When the gas-phase protolysis Pt(CH3)3Cp + CH3OH → Pt(CH3O)(CH3)2Cp + CH4 is calculated with transition-state theory with Eckart tunneling on ωB97M-V//ωB97X-D3(BJ) (remark: this method missed its lab check on rates), the log10 per-collision reaction probability (HPL, 100 °C) is -31.1, the log10 per-collision reaction probability (HPL, 200 °C) is -25.8, the log10 per-collision reaction probability (HPL, 300 °C) is -22.3 and the log10 per-collision reaction probability (HPL, 400 °C) is -19.8. When the reaction RuO4 → RuO3* + O* at a full inhibitor layer of acetylacetone (enol) (bound by Hacac → C5H7O2* + ½ H2; 3.4 per nm²), less one molecule per cell, on clean TiN(100) (supercell area 1.78 nm², p_gas = 10 Pa) is calculated with transition-state theory on optB88-vdW//r²SCAN+rVV10 (remark: not checked against measurements; from a constrained structure, not a true saddle; its electronic state is in doubt; other bonds change too; with estimated vibrations), the log10 of the reactive sticking probability at 250 °C is 0.0. We ran transition-state theory with Eckart tunneling on ωB97M-V//ωB97X-D3(BJ) on the gas-phase abstraction SiH(N(CH3)2)3 + OH → Si(N(CH3)2)3 + H2O (remark: overstated, as the saddle lies below the reactants) and found that its log10 per-collision reaction probability (HPL, 100 °C) is -2.1, its log10 per-collision reaction probability (HPL, 200 °C) is -2.5, its log10 per-collision reaction probability (HPL, 300 °C) is -2.7 and its log10 per-collision reaction probability (HPL, 400 °C) is -2.8. We ran transition-state theory with Eckart tunneling on ωB97M-V//ωB97X-D3(BJ) on the formation of Rh(PF3)2 and CH3Cl from RhCl(PF3)2 and CH3 via gas-phase abstraction (remark: not checked against measurements) and found that its log10 per-collision reaction probability (HPL, 100 °C) is -7.2, its log10 per-collision reaction probability (HPL, 200 °C) is -6.6, its log10 per-collision reaction probability (HPL, 300 °C) is -6.1 and its log10 per-collision reaction probability (HPL, 400 °C) is -5.8.